DFT results

Calculations on LaRh6Se8 [R-3] with r²SCAN yield an average DOS within approximately ±0.4 eV of the Fermi level of 0.424 states/eV per atom.

With DD-PBE0, we obtain for a neutral Zn-on-Sn antisite in ZnGa2SnN4 [I-4] (40-atom cell) (remark: doubtful: the k-mesh, or the interpolation on it, may be too coarse) a calculated largest Eg near the Fermi energy of 1.443 eV, a M_tot per cell of 0.250 μB and a maximum spin magnetic moment on a single atom of 0.042 μB.

With r²SCAN, we obtain for a neutral missing Co atom in MnCo2Ga3 [P4/mmm] (24-atom cell) (remark: doubtful) an average nearest-neighbor outward relaxation at the defect site of -0.017 Å and a max. displacement of host atoms of 0.055 Å.

With r²SCAN, we obtain for TiWNi2Si2(010) surface [P2_1/m] (7.2 Å film) a surface energy per unit area of 2.77 J/m2.

Calculations on a Cd-on-Cu substitution (site 2 of 2) in Cu2ZnSiS4 [Pc] (1 in 8) with GGA-PBEsol yield a substitutional energy of 1.62 eV.

With mBEEF, we obtain for a sheet of rhombohedral CrCl3 (1 layer) a net magnetization of 0.75 μB/atom.

With r²SCAN, we obtain for Cu2ZrS3(001) surface [C2/m] (19.2 Å film) a surface energy per unit area of 0.45 J/m2.

Calculations on a neutral La interstitial in La10Sn4O3 [I4/mmm] (34-atom cell) with optB88-vdW yield an average DOS within approximately ±0.4 eV of the Fermi level of 0.864 states/eV per atom.

Calculations on a neutral H interstitial in HfRuPdGa [I-4m2] (32-atom cell) with HSE yield an average DOS within approximately ±0.4 eV of the Fermi level of 0.233 states/eV per atom.

With r²SCAN, we obtain for Hf5TiNi4Zn2 [I4/mmm] a formation energy from the elements of -0.31 eV per atom.

Calculations on a neutral Cu vacancy in AuCu3 [P63/mmc] (24-atom cell) with r²SCAN yield an average nearest-neighbor outward relaxation at the defect site of -0.017 Å and a max. displacement of host atoms of 0.075 Å.

Calculations on SrNi2Ga2 [I4/mmm] with HSE yield a calculated bandgap of 0.00 eV.

Calculations on CaRu2As2 [I4/mmm] with PET-OMat-S (machine-learned potential) yield a volume per atom of 18.6 Å3/atom.

With GGA-PBEsol, we obtain for Ti3FeIr2 [P4/mmm] a bulk modulus B of 233 GPa.

With GGA-PBEsol, we obtain for Pd2AgGa [P4/mmm] a formation energy from the elements of -0.46 eV per atom.

With r2SCAN+D3(BJ), we obtain for a sheet of Sc2CF2 [R-3m] (2 layers) a calculated lowest direct band-gap energy E_dir of 1.714 eV.

With r²SCAN, we obtain for delta-Cr(001) surface (8.4 Å film) an average DOS within approximately ±0.2 eV of the Fermi level of 1.201 states/eV per atom.

With PET-MAD-S 1.6 (machine-learned potential), we obtain for Ag2ZnAsSe3S [P1] a bulk modulus B of 50 GPa.

Calculations on a (010) film of Mg3In2Ga (about 14 Å thick ({110} on the underlying tetragonal axes), with Pb for the outermost Ga) with GGA-PBEsol yield a work function Φ of 3.83 eV.

With HSE, we obtain for a W-on-In substitution in InAs (1 in 16) (remark: doubtful: it includes the strain energy of another functional's geometry) a substitutional energy of 3.69 eV.

With r²SCAN, we obtain for a neutral missing Au atom in AuCu4 [C2/m] (30-atom cell, Au-rich) a formation energy of 1.54 eV.

With HSE, we obtain for a Sc-on-Nb substitution in VNb2TaO8 [P2/m] (1 in 4) an average DOS within approximately ±0.4 eV of the Fermi level of 0.053 states/eV per atom, a near-EF spin polarization of 59.30 %, a M_tot per cell of 6 μB and a maximum spin magnetic moment on a single atom of 1.917 μB.

Calculations on a C-on-B substitution (8-fold site) in CaW2B6 [Immm] (1 in 18) with GGA-PBEsol yield an average DOS within approximately ±0.4 eV of the Fermi level of 0.242 states/eV per atom.

With GGA-PBEsol, we obtain for Ga2SSe2 [Cm] a calculated largest Eg near the Fermi energy of 0.454 eV and a calculated energy of the lowest unoccupied state relative to the highest occupied state of 0.454 eV.